Calculated properties

Formula, Space group, Theory, Remark, Energy of mixing from Ti2Al3 and Ni2Al3 in the I4/mmm structure [meV/atom]
Ti3NiAl6, Amm2, AM05, doubtful: it includes the strain energy of another functional's geometry, 60.89
orthorhombic TiNi3Al6, "Amm2, no. 38", r2SCAN, doubtful: the cell and its end members may not have kept one structure, 69.74